Computed values

Q: What does transition-state theory on optB88-vdW//r²SCAN+rVV10 give for dichlorobis(cyclopentadienyl)hafnium adsorbed on bare TiN(100) (1.16 nm² cell) (remark: not checked against measurements)?
A: The Arrhenius E_des for intact molecular desorption at 250 °C is 1.17 eV, the lg(k_des/s⁻¹), molecular desorption, T = 150 °C is 3.4, the lg(k_des/s⁻¹), molecular desorption, T = 250 °C is 6.1, the lg(k_des/s⁻¹), molecular desorption, T = 350 °C is 7.9 and the lg(k_des/s⁻¹), molecular desorption, T = 450 °C is 9.2.

Q: What does transition-state theory on r²SCAN+rVV10 give for tricarbonyl(trimethylenemethane)ruthenium adsorbed on amorphous Al2O3 surface bearing 7.2 OH groups per nm² (1.11 nm² supercell) (remark: not checked against measurements; one patch of a glass that a learned potential made; the slab has a lower form)?
A: The Arrhenius E_des for intact molecular desorption at 250 °C is 0.67 eV, the log10 of the frequency factor for molecular desorption in s⁻¹ at 250 °C is 17.4, the lg(k_des/s⁻¹), molecular desorption, T = 150 °C is 9.4, the lg(k_des/s⁻¹), molecular desorption, T = 250 °C is 11.0, the lg(k_des/s⁻¹), molecular desorption, T = 350 °C is 12.0 and the lg(k_des/s⁻¹), molecular desorption, T = 450 °C is 12.7.

Q: What does transition-state theory on rev-vdW-DF2//r²SCAN+rVV10 give for MoO2Br2 adsorbed on clean Ru(0001) (1.01 nm² supercell) (remark: this method missed its lab check on desorption; the adsorbed molecule has a nearly broken bond)?
A: The Arrhenius E_des for intact molecular desorption at 250 °C is 3.57 eV, the lg(k_des/s⁻¹), molecular desorption, T = 150 °C is -24.5, the lg(k_des/s⁻¹), molecular desorption, T = 250 °C is -16.4, the lg(k_des/s⁻¹), molecular desorption, T = 350 °C is -10.9 and the lg(k_des/s⁻¹), molecular desorption, T = 450 °C is -6.9.

Task: estimate the transition-state theory on HSE06-D3(BJ)//r²SCAN+rVV10 result for MoOCl4 adsorbed on 4H-SiC(0001) slab with every top-layer silicon atom terminated by one OH group (0.98 nm² supercell) (remark: not checked against measurements; an electron probably moves on adsorption; its electronic state is in doubt; on the hexagonally stacked one of this polytype's two terraces).
Answer: Arrhenius E_des for intact molecular desorption at 250 °C 0.52 eV, lg(k_des/s⁻¹), molecular desorption, T = 150 °C 10.4, lg(k_des/s⁻¹), molecular desorption, T = 250 °C 11.6, lg(k_des/s⁻¹), molecular desorption, T = 350 °C 12.4 and lg(k_des/s⁻¹), molecular desorption, T = 450 °C 13.0